At the hybrid DFT (HSE06) level, an unsaturated bond on a Ga atom bonded to three As atoms, close to the interface of HfO₂ on GaAs(110) (0.9 Å into the GaAs from interface 2, the lower (110) face of GaAs against HfO2) (remark: one site in one model; this method failed its lab check on Si and SiC) shows a vertical level above valence band of GaAs (charge 0 to -1) of 1.74 eV, a relaxation energy after the vertical transition (charge 0 to -1) of 0.61 eV, a vertical level above valence band of GaAs (charge -1 to 0) of 0.42 eV, a relaxation energy after the vertical transition (charge -1 to 0) of 0.72 eV and a mass-weighted displacement ΔQ between the charge states (0/-1) of 5.7 amu^½ Å.